Calculated properties

Task: estimate the r2SCAN+U result for PbV₂P₄O₁₄ [P1̄].
Answer: 3p orbital population per P atom (occupied states) 1.1, VBM-referenced center of mass of the occupied P 3p partial DOS -7.12 eV, 2p orbital population per O atom (occupied states) 5.0 and VBM-referenced center of mass of the occupied O 2p partial DOS -4.74 eV